Computed values

a collision-limit estimate on CCSD(T)//PBE0-D3(BJ) gives the gas-phase reaction WCl5Br → WCl5 + Br (remark: not checked against measurements; spin-orbit coupling is treated only roughly) an upper-bound log10 k(p→∞) at 200 °C, with k in s⁻¹ of 2.2, an upper-bound log10 k(p→∞) at 300 °C, with k in s⁻¹ of 4.7 and an upper-bound log10 k(p→∞) at 400 °C, with k in s⁻¹ of 6.5.
a collision-limit estimate on ωB97M(2)//PBE0-D3(BJ) gives the gas-phase reaction Lu(OMe)3 → Lu(OMe)2 + OMe (remark: not checked against measurements) an upper-bound log10 k(p→∞) at 200 °C, with k in s⁻¹ of -30.2, an upper-bound log10 k(p→∞) at 300 °C, with k in s⁻¹ of -21.8 and an upper-bound log10 k(p→∞) at 400 °C, with k in s⁻¹ of -15.9.